- orthorhombic CaCuO₂ (space group Cmmm, no. 65), +1.5% [001] uniaxial strain: r²SCAN density of states within about 0.2 eV of the Fermi level 0.271 states/eV per atom, energy relative to the unstrained cell 1.554 meV/atom, uniaxial stress, positive in tension 2.828 GPa
- tetragonal FeSbO₄ (space group I4₁md, no. 109): PET-OMat-S (machine-learned potential) lowest optical phonon at the zone centre (negative if imaginary) 75.05 cm⁻¹
- trigonal Sn₆Ge₅Si₅ (space group P3m1, no. 156): r²SCAN volume 26.2 Å³ per atom
- tetragonal Au₄CuBi₄ (space group I4̄2m, no. 121), at 2 GPa: GGA-PBEsol volume 23.1 Å³ per atom
- Cu2NiSn (space group P4/nmm): PET-OMat-S (machine-learned potential) (remark: without LO-TO splitting) highest zone-center phonon 218 cm⁻¹
- monoclinic ZrMo₂Se₄Te₂ (space group Cm, no. 8), under biaxial strain of -1.5% in the (010) plane: r2SCAN+rVV10 energy relative to the unstrained cell -0.444 meV/atom, mean in-plane stress, positive in tension -0.741 GPa
- tetragonal Fe₅Pb (space group P4/mmm, no. 123), FM spin arrangement: WC density of states within about 0.4 eV of the Fermi level 0.914 states/eV per atom, spin polarisation near the Fermi level -18.40 %, largest spin moment on one atom 2.542 μB
- Ag2GeSiTe4 (space group Fmm2), +2% uniaxial strain along [001]: HSE longest distance from Te to its first shell of neighbours 2.932 Å
- Nb3Mo3SnGe (space group R3): HSE formation energy -0.27 eV per atom
- Pb2ZrSnO6 (space group P4/mmm): LDA computed band gap 2.23 eV
- ZrSnSSe₃, 2D form, uniaxial strain of -1% in the sheet plane, transverse to the shortest primitive vector: HSE computed band gap 0.58 eV
- triclinic C₅₂H₆₂Si₂ (space group P1̄, no. 2), at 3 GPa: M05-2X computed band gap 2.34 eV
- cubic Kr (space group Fm3̄m, no. 225), under biaxial strain of +1% in the (111) plane: mBEEF (remark: doubtful) hole mass (harmonic mean over directions) 3.142 m_e
- monoclinic Hf₂S₃ (space group C2/m, no. 12): GGA-PBEsol (remark: doubtful: two programs disagree under PBEsol) volume 19.0 Å³ per atom
- Fe5Sn2Si (space group Cmmm), -1.5% uniaxial strain along [010]: GGA-PBEsol (remark: not the ground state) longest distance from Sn to its first shell of neighbours 3.008 Å, mean transverse strain 0.639 %
- Pd7PbP2 (space group I4/mmm), -2.4% biaxial strain in the (001) plane: rSCAN (remark: doubtful) density of states within about 0.2 eV of the Fermi level 0.395 states/eV per atom
- monoclinic GeS₂ (space group P2₁/c, no. 14): HSE06+D3 (remark: doubtful) hole mass (harmonic mean over directions) 0.826 m_e
- monoclinic HfVPd₁₀ (space group C2/m, no. 12): PET-OMat-S (machine-learned potential) (remark: without LO-TO splitting) highest zone-center phonon 220 cm⁻¹
- tetragonal Ca₂HfO₄ (space group I4/mmm, no. 139): HSE computed band gap 5.06 eV
- hexagonal CsTaBr₃ (space group P6₃/mmc, no. 194): mBEEF (remark: doubtful: the k-mesh, or the interpolation on it, may be too coarse) density of states within about 0.2 eV of the Fermi level 0.339 states/eV per atom
- tetragonal BaCaPb (space group P4/nmm, no. 129): HSE (remark: doubtful) hole mass (harmonic mean over directions) 0.467 m_e
- orthorhombic CdTe (space group Pnma, no. 62): rev-vdW-DF2 shear modulus (Hill average) 9.26 GPa, Young's modulus (Hill average) 23.84 GPa, Poisson's ratio (Hill average) 0.286, longitudinal speed of sound in a polycrystal 2.289 km/s, transverse speed of sound in a polycrystal 1.252 km/s; vs observed: CdTe (F-43m): shear modulus 13.9 GPa (polycrystal); CdTe (zincblende, F-43m): Young's modulus 37 GPa, Poisson's ratio 0.41, longitudinal speed of sound 3.4 km/s (300 K), transverse speed of sound 1.7 km/s (300 K)
- SrLaZn2Si2 (space group P-3m1): GGA-PBEsol volume 22.4 Å³ per atom
- Pt2Al3 (space group P63/mmc), at 3 GPa: GGA-PBEsol volume 16.6 Å³ per atom
- Pt, -1.2% [001] uniaxial strain: LDA density of states within about 0.2 eV of the Fermi level 1.839 states/eV per atom, mean Fermi velocity 4.199 10⁵ m/s
- monoclinic Ge₂S₂SeTe (space group Pm, no. 6): rev-vdW-DF2 volume 22.9 Å³ per atom
- BaNbP2 (space group R-3m): GGA-PBEsol (remark: without LO-TO splitting) highest zone-center phonon 349 cm⁻¹
- tetragonal Sc₂Ag₂Cu₂MgIn (space group P4̄m2, no. 115): LDA formation energy -0.32 eV per atom
- tetragonal Ta₅MoSi₄ (space group P4/m, no. 83): r²SCAN volume 15.4 Å³ per atom
- tetragonal La₂Co₃RuGe₄ (space group P4̄m2, no. 115): SCAN computed band gap 0.00 eV
- hexagonal Cs₄RbKAs₂ (space group P6̄2m, no. 189): PET-OMat-S (machine-learned potential) bulk modulus 10 GPa
- Cs2H2SSe (space group P-1), at 1.5 GPa: HSE computed smallest direct gap 3.955 eV, hole mass (harmonic mean over directions) 0.846 m_e, median energy of the optical transitions 8.783 eV